Compound & Space group & Functional & Remark & Energy relative to the pyrite phase [meV/atom] \\
\hline
MnS$_2$ & Pnnm & PET-OMat-S (machine-learned potential) & not the ground state; doubtful: it includes the strain energy of another functional's geometry & -19.62 \\